First-principles data

PBE predicts that BaSrZnTeO6 (F-43m) (remark: doubtful) has a polycrystalline shear modulus in the Voigt-Reuss-Hill approximation of 54.03 GPa, an E_VRH of 139.6 GPa, a polycrystalline Poisson's ratio ν (Hill average) of 0.292, a polycrystalline P-wave velocity of 5.502 km/s, an isotropic aggregate V_S of 2.983 km/s and a Debye temperature from elastic constants of 410.6 K.
r2SCAN predicts that an In substitutional on Al (InAl) in LaNi4Al intermetallic (P-6m2) (1 out of 6) (remark: doubtful: it includes the strain energy of another functional's geometry) has an energy of substitution of 1.02 eV.
PET-OMat-S (machine-learned potential) predicts that a Se substitutional on S (SeS) (next to 3 Mo) in molybdenum zirconium sulfide MoZrS4 (P-6m2) (1 out of 16) (remark: doubtful: it includes the strain energy of another functional's geometry) has an energy of substitution of 0.14 eV.
HSEsol gives the (010) face of cesium palladium nickel antimonide Cs4PdNiSb4 (C2/m) (15.1 Å thick) (remark: doubtful: the cells may differ in a second way, such as a distortion that only some of them made, so their differences needn't come from the stated change) an electron affinity (EA) of 2.16 eV.
PET-MAD-S 1.6 (machine-learned potential) predicts that the vanadium bismuth antimonide V3BiSb (R-3m) has a ΔH_f of -0.03 eV per atom.
PBE predicts that a Si substitutional on As (SiAs) in In2PAs (P-4m2) (1 out of 8) (remark: doubtful) has an energy of substitution of 1.53 eV.
SevenNet-l3i5 (machine-learned potential) predicts that a neutral missing O atom (VO) (site 3 of 5) in GeSiO4 (C2) (36-site supercell, all Δμ = 0 relative to the elemental phases) has a formation enthalpy of 3.89 eV.
r2SCAN+rVV10 predicts that an ultrathin sheet of NbW2S4Se2 (Cm) (1 layer thick) (remark: doubtful) has a work function of 5.93 eV.
LDA gives the Pd2GeSi(100) surface (Pmn2_1) (5.2 Å thick) an electronic density of states near the Fermi level (within about 0.2 eV) of 0.373 states/eV per atom.
PBEsol+D3 gives the orthorhombic BaCl2(010) surface (9.4 Å thick) (remark: doubtful: it includes the strain energy of another functional's geometry) an E_surf of 0.43 J m-2.
PBE gives a neutral missing Si atom (VSi) in Ge3Si (R-3m) (32-atom simulation cell, Ge-rich chemical potentials) (remark: doubtful) a formation enthalpy of 1.96 eV.
r2SCAN gives the cadmium mercury selenide Cd4HgSe5 (Imm2) an atomic volume of 29.1 A^3/atom.